Calculated properties

gaseous SbH2(SMe), name: dihydrido(methanethiolato)antimony by binary-encounter-Bethe (BEB) theory on G0W0 levels//ωB97X-D3(BJ) (remark: not checked against measurements) → electron kinetic energy at the ionisation cross-section peak (E_peak) 58 eV
gaseous Mo(PH3), name: (phosphine)molybdenum by ωB97M-V//ωB97X-D3(BJ) → Mo 5s contribution to the orbital occupied by the extra electron in the fragmented anion 94 %, excess-electron orbital weight outside the occupied shells of the isolated atoms (dissociated anion) 4 %, spatial extent (rms radius) of the excess-electron orbital in the fragmented anion 2.9 Å
(01-12) GaF3 with one additional GaF3 unit, reaction Ga* + 3 F* + 3 C2H6(g) → Ga(C2H5)3(g) + 3 HF(g) at the added Ga atom (originally bonded to 6 F), surface area of 2.01 nm² per cell by ωB97M-V//r2SCAN+rVV10 (remark: r2SCAN+rVV10 missed its lab check on which materials etch) → overall reaction energy, normalised to the number of atoms removed 5.80 eV
tetragonal copper dialuminide (CuAl2) (I4/mcm), randomly distributed substitutional Si on Al sites, Al-site fraction 18%, overall site fraction 11.9/100, no phonons, direction-averaged by PBEsol + Kubo-Greenwood → ρ_res 12.4 μΩ cm, concentration-normalised residual resistivity of the defects 1.0 μΩ cm per % of sites
ferroelectric orthorhombic (Pca2_1) Hf0.5Zr0.5O2(001) sandwiched between short-circuited Si-terminated CoSi2(001) electrodes, 8 cation planes thick, ordered alloy, fluorite-type CoSi2 strained to fit the film, abrupt single-domain model, polarization counted from cubic fluorite, with 1/2 F added for each outermost cation at its top interface by RPBE on r2SCAN+rVV10 geometries (remark: not checked against measurements; the electrode is strained by up to 5.1%; an electrode reconstructed) → difference in average electron barrier height of the two interfaces (polarization up minus down) -0.03 eV, ΔE (Pup state minus P_down state) 0.46 J/m2
N on O's site near the interface of amorphous Al2O3 on amorphous InGa3Zn2O8, 6.3 Å into the amorphous InGa3Zn2O8 from interface 1, at a site bonded to 1 Ga + 2 In + 1 Zn by HISS (remark: one site in one model; a metastable level in HSE06; the glass itself may hold the carrier; includes a wider rearrangement of the stack; not converged with the cell's size; an unsure charge correction; its depth differs with its charge; the same calculation in HSE06 missed its lab check) → Fermi level above the amorphous InGa3Zn2O8 VBM at which charge states +3 and +2 have equal formation energy 3.73 eV
a-InGaZnO (In:Ga:Zn = 3:1:2), O atom (of a hydroxyl; neighbours Zn at 2.09 Å (which has 5 O), In at 2.21 Å (6 O), In at 2.39 Å (6 O); H at 0.972 Å; 0.97 Å from the defect) at interstitial H (charge -1; as a hydroxyl; nearest metals In at 2.5 Å, In at 2.6 Å, Zn at 2.6 Å, Zn at 2.7 Å and Zn at 2.7 Å) by r²SCAN (remark: not checked against measurements; a learned potential made the glass; metals trap two of the electrons, and in HSE06 such forms are almost never as stable as charge +1; includes a lasting rearrangement of the glass; without the cell's charged background, about 0.2 eV higher per unit of positive charge; with the core hole its sign may differ) → ΔEB(O 1s, initial state) with respect to the pristine-film O average 0.74 eV, initial-state chemical shift of the O 1s XPS binding energy from the same atom's defect-free value 1.66 eV
zinc-blende SiGe (F-43m), F_i-B_Ge complex, an ordered alloy, charge -1, spin 1/2, about Cs symmetry, nucleus: F with 1 Si at 1.65 Å, part of the defect, 2.24 Å from the atom with the most spin by HSE (remark: this charge is never the stable one; probably depends on the cell's size) → ∫(ρ↑ − ρ↓) dV over the atom's Voronoi cell 0.038 electrons, site-projected net spin of s character (PAW sphere) 0.004 electrons, site-projected net spin of p character (PAW sphere) 0.009 electrons
reaction Hf(N(CH3)2)3(NH3)* → Hf(HN(CH3)2)(N(CH3)2)2(NH2)* on Hf/N-terminated HfN(100) by RPBE//rev-vdW-DF2 → reaction barrier measured from the adsorbed reactant 0.53 eV
Langmuir–Hinshelwood reaction of Pt(acac)2 with atomic oxygen to give Pt(CH3C(O)CHC(CH2)O)(acac)* and OH* on the Pt(111) facet, acac: acetylacetonate by RPBE//rev-vdW-DF2 (remark: this method puts whole depositions too far uphill) → reaction energy for separately adsorbed reactants and products -0.05 eV
Sc-doped Pbcn Hf0.75Zr0.25O2 (6.25 cat.% Sc) with compensating O vacancies on 1.56% of O sites, σ = 0, single SQS configuration, Hf23Zr7Sc2O63 by GGA-PBEsol (remark: not checked against measurements) → smallest pseudocubic lattice constant 4.941 Å, pseudocubic lattice parameter bpc, with apc ≤ bpc ≤ cpc 5.194 Å, length of the longest pseudocubic cell edge 5.664 Å
tetragonal SrTiO3 (I4/mcm), Al on Ti's site next to Mg on Ti's site, charge -1, atom: O with 1 O at 1.54 Å, 1 Al at 1.87 Å and 2 Sr at 2.45 to 2.46 Å, 1.9 Å from the defect by r²SCAN → ground-state Bader charge of O -0.84 e, Bader charge difference Δq of O (defective minus pristine crystal) 0.47 e
hexagonal tungsten monocarbide (WC) (P-6m2), Br at a vacancy trap on the C sublattice, Br with 6 W and 8 C neighbors by r²SCAN (remark: rough, from a coarse k-mesh) → defect relaxation volume 11.9 Å³
monoclinic HfO2 (P21/c) with uncompensated O vacancies on 3.12% of O sites, constrained to polar-phase (111) (ε_biaxial = +2%), own most stable orientation, Hf32O62 per cell by HSE06 on r2SCAN+rVV10 geometries (remark: not checked against measurements) → highest occupied energy level vs. that of the ferroelectric Pca2_1 film, aligned on the anions 0.24 eV, conduction band minimum relative to that of the polar Pca21 film (aligned at the anions) 0.20 eV
CuCl (bulk) (F-43m), etch reaction CuCl(s) + CO(g) → CuCl(CO)(g) by ωB97M-V//r2SCAN+rVV10 (remark: only r2SCAN+rVV10 has a lab check's verdict) → overall reaction energy, normalised to the number of atoms removed 0.73 eV
cubic BN (F-43m) with Mg on 3.12% of the B sites (2.7×10²¹ cm⁻³), periodic array of neutral dopants, at the undoped r2SCAN lattice, site symmetry -43m by r²SCAN (remark: not checked against measurements) → mean Mg nearest-neighbour bond length 1.821 Å, Mg displacement from the substitutional site 0.00 Å, total moment μ_tot per dopant 0.92 Bohr magnetons, average distance from the original host atom to its nearest neighbors before substitution 1.563 Å